Calculated properties

rev-vdW-DF2 gives the band of the symmetric Si-H stretch of SiH2 bonded to Cl and Si (one mode per cell) at the reacting site after the step SiH2Cl2(g) → SiH2Cl* + Cl* (at two bonded surface atoms (bare Si and bare Si)) on Si(110) surface with all other sites capped by H (1.3 nm² cell) (remark: not checked against measurements; the product may have lower forms) an IR intensity per cell with the field normal to the surface of 1.4 km/mol. DFT-PBEsol predicts that the band of the C-H stretch of CH2 bonded to C and N (mixed with the antisymmetric C-H stretch of CH3 bonded to C; the higher in wavenumber of 2 such; one mode per cell) at the reacting site after the step N-H* + Hf(NEtMe)4 → N-Hf(NEtMe)3* + HNEtMe on NH2-functionalized (101) face of α-cristobalite SiO2 (4.9 groups/nm²) (1.6 nm² cell) (remark: not checked against measurements; one of several forms of this termination; the product may have lower forms) has an IR intensity per cell with the field normal to the surface of 3.8 km/mol. DFT-PBEsol predicts that the band of the Si-H stretch of SiH3 bonded to Si (one mode per cell) at the reacting site after the step SiH4(g) → SiH3* + H* (at the two atoms of one dimer (bare Si and bare Si)) on clean Si0.75Ge0.25(001)-2×1 (2.4 nm² cell) (remark: not checked against measurements; the product may have lower forms) has an IR intensity per cell with the field normal to the surface of 15 km/mol. rev-vdW-DF2 gives the band of the O-H stretch of weakly hydrogen-bonded OH bonded to three La (one mode per cell) on hydroxylated hexagonal La2O3(0001), with 10.0 OH per nm² (1.2 nm² cell) (remark: not checked against measurements; one of several forms of this termination) an IR intensity per cell with the field normal to the surface of 6.0 km/mol. rev-vdW-DF2 predicts that the band of the umbrella of CH3 bonded to N (mixed with the antisymmetric deformation of CH3 bonded to Si; 2 modes per cell) at the reacting site after the step N-H* + SiMe3(NMe2) → N-SiMe2(NMe2)* + CH4 on β-Si3N4(0001) with 6.0 NH2/nm² and 6.0 NH/nm² (1.5 nm² cell) (remark: not checked against measurements; the product may have lower forms) has an IR intensity per cell with the field normal to the surface of 1.3 km/mol. DFT-PBEsol gives the band of the antisymmetric deformation of SiH3 bonded to C (the higher in wavenumber of 2 such; one mode per cell) at the reacting site after the step SiH4(g) → SiH3* + H* (at two bonded surface atoms (bare Si and bare C)) on otherwise H-covered 4H-SiC(11-20) (1.1 nm² cell) (remark: not checked against measurements; the product may have lower forms; rough, from few k-points) an IR intensity per cell summed over both in-plane directions of 17 km/mol. DFT-PBEsol gives the band of the bend of OH bonded to two Al (the highest in wavenumber of 3 such; 8 modes per cell) at the reacting site before the step O-H* + HfI4 → O-HfI3* + HI on hydroxylated α-Al2O3(0001), with 15.3 bridging OH per nm² (1.4 nm² cell) (remark: not checked against measurements) an IR intensity per cell with the field normal to the surface of 58 km/mol. rev-vdW-DF2 gives the band of the rock of NH3 bonded to Ga (mixed with the rock of NH2 bonded to Ga; wag of NH2 bonded to Ga; the lower in wavenumber of 2 such; 5 modes per cell) on GaN(0001) with 0.75 ML NH2 and 0.25 ML NH3 on the top-layer Ga atoms (1.0 nm² cell) (remark: not checked against measurements; the slab has an unscreened polarization field) an IR intensity per cell with the field normal to the surface of 9.7 km/mol. rev-vdW-DF2 predicts that the band of the O-H stretch of hydrogen-bonded OH bonded to two Hf (2 modes per cell) at the reacting site before the step O-H* + SiMe3(NMe2) → O-SiMe3* + HNMe2 on hydroxylated monoclinic HfO2(001), with 7.6 bridging OH per nm² (1.1 nm² cell) (remark: not checked against measurements) has an IR intensity per cell with the field normal to the surface of 6.1 km/mol. rev-vdW-DF2 predicts that the band of the C-C stretch of CH bonded to two C and Ru (mixed with the bend of CH bonded to two C and Ru; the 3rd highest in wavenumber of 4 such; one mode per cell) at the reacting site after the step aniline → NHPh* + H* (aniline dissociates at a bond to H) on Ru(0001) with no preadsorbed species (1.0 nm² cell) (remark: not checked against measurements; the product may have lower forms) has an IR intensity per cell with the field normal to the surface of 0.0 km/mol. DFT-PBEsol gives the band of the rock of CH3 bonded to Si (the 3rd highest in wavenumber of 3 such; one mode per cell) at the reacting site after the step SiMe3(NMe2) → SiMe3* + NMe2* on bare AlN(10-10) (0.9 nm² cell) (remark: not checked against measurements; the product may have lower forms) an IR intensity per cell with the field normal to the surface of 0.0 km/mol. rev-vdW-DF2 gives the band of the bend of SiH bonded to three Ge (2 modes per cell) at the reacting site before the step Si-H* + SiMe3(NMe2) → Si-SiMe3* + HNMe2 on hydrogen-terminated Si0.5Ge0.5(100) (2×1 reconstruction, one hydrogen atom at each end of every dimer) (1.2 nm² cell) (remark: not checked against measurements; one random arrangement of the alloy) an IR intensity per cell with the field normal to the surface of 0.3 km/mol.